At the PBE level, phosphorus substituting for oxygen in Al₂O₃ (space group R3̄) (1 of 24 replaced) shows a substitution energy E_sub of 8.67 eV.
At the PBE level, a neutral germanium self-interstitial in Si₃CGe₂ (space group Cm) (36-site supercell) shows a largest host-atom relaxation distance of 0.987 angstrom.
At the PBE level, a neutral H interstitial in Ta (space group Im-3m) (32-atom cell) shows a largest host-atom relaxation distance of 0.066 angstrom.
At the PBE level, Al substituting for Ge in KAgGeF6 (space group F-43m) (1 in 4) shows a calculated widest DOS gap near the Fermi level E_F of 2.619 eV and a calculated HOMO-LUMO gap of 0.000 eV.
According to PBEsol, PdNiSi₂ (space group P2₁/m) has an E_f of -0.59 eV atom⁻¹.
At the PBE level, CsKNO8I (space group I-4m2) shows an average volume per atom of 19.8 Å³ per atom.
At the PBE level, a Sr₂TiSnO₆(100) slab (space group I4/m) (11.3 Å thick) shows a ⟨d_NN⟩ of 2.059 angstrom, a film thickness measured between the outermost atomic centers of 10.76 angstrom and a shortest interatomic contact of 1.759 angstrom.
At the PBEsol level, BiAs (space group C2/m) (remark: doubtful) shows an average DOS within approximately ±0.2 eV of the Fermi level of 0.096 states/eV per atom.
At the PET-OMAD-S (machine-learned potential) level, Bi substituting for Ge in Si2GeSn (space group P-4m2) (1 in 8) shows a substitution energy E_sub of 1.03 eV.
According to LDA, a sheet of MoSe2 has an E_vac − E_VBM of 5.57 eV.
According to LDA+U, titanium substituting for tantalum in Li₂TaNbO₆ (space group R3) (1 of 4 replaced) has a M_tot per cell of 0.998 μB and a highest spin magnetic moment among all atomic sites of 0.165 μB.
At the PBEsol level, LiCuHgI₄ (space group P222) shows an E_f of -0.70 eV atom⁻¹.
At the LDA level, Mg₂CdZn₃Se₆ (space group P31m) shows a compression modulus of 60 GPa.
According to PBE, a sheet of HfZrV2S8 has a ⟨d_NN⟩ of 2.418 angstrom, a vertical height h between the lowest and highest atoms of 2.945 angstrom, a length of lattice vector a of 5.999 angstrom, a lattice parameter b of 6.968 angstrom, an average distance from Hf to its 6 nearest neighbors of 2.532 angstrom and an average distance from Zr to its 6 nearest neighbors of 2.546 angstrom.
According to rSCAN, YNi₃Rh₂ (space group P6/mmm) has an average DOS within approximately ±0.4 eV of the Fermi level of 1.127 states/eV per atom, a spin polarization P close to the Fermi level of -36.58 % and a highest spin magnetic moment among all atomic sites of 0.564 μB.
According to MACE-MPA-0 (machine-learned potential), Al₄PAs₃ (space group Pm) has a v_t (polycrystal) of 3.237 km/s and a Debye temperature (elastic) of 380.6 K.
At the r2SCAN+D3(BJ)-ATM level, a neutral selenium vacancy (site 1 of 5) in In₆Se₅S (space group Cm) (36-atom cell, chemical potentials of the pure elements) (remark: doubtful: it includes the strain energy of another functional's geometry) shows a ΔE_f of 2.56 eV.
According to PBE+D3(BJ), InAlO3 (space group C2/m) has a calculated smallest valence-to-conduction band gap at the same k-point of 2.437 eV.
According to WC, a ZrCuInBi(100) slab (space group P4/nmm) (4.2 Å thick) has an average DOS within approximately ±0.2 eV of the Fermi level of 0.516 states/eV per atom.
According to PBE+D3(BJ), Hf3ZrS5Se3 (space group Pm) has an electron effective mass m* of 0.43 m₀.
At the GFN1-xTB (tight binding) level, diamond cubic Si (space group Fd-3m) shows a longitudinal sound velocity v_l (polycrystalline) of 8.319 km/s, a v_t (polycrystal) of 4.711 km/s and a Debye temperature (elastic) of 556.8 K. Experiment gives it a longitudinal speed of sound of 8.97 km/s, a transverse speed of sound of 5.34 km/s and a Debye temperature of 625 K (diamond type).
At the PBE level, a neutral copper vacancy (site 2 of 2) in kesterite Cu₂ZnSnSe₄ (space group I4̄) (32-site supercell) shows an average outward relaxation of the first-neighbor shell around the defect of -0.078 angstrom and a largest host-atom relaxation distance of 0.082 angstrom.
According to PBEsol, chalcopyrite CuAlTe₂ has an average volume per atom of 26.9 Å³ per atom.
According to PBEsol, SnGe₂Si₅ (space group Amm2) has a compression modulus of 77 GPa.